DFT results

With r2SCAN + T-matrix and Boltzmann transport, we obtain for a Bi-on-C substitution in 3C-SiC in F-43m (+1 charge state, excluding phonon scattering by free carriers) (remark: this method missed its lab check on dopants that give free carriers; the defect's scattering is probably a little low) a phonon thermal conductivity at 300 K and a defect density of 1 × 10¹⁷ cm⁻³ of 500 W/(m·K), a κ_L at 300 K with 1 × 10¹⁸ defects/cm³ of 473 W/(m·K), a phonon thermal conductivity at 300 K and a defect density of 1 × 10¹⁹ cm⁻³ of 358 W/(m·K) and a κ_ph (T = 300 K, N_def = 1 × 10²⁰ cm⁻³) of 150 W/(m·K).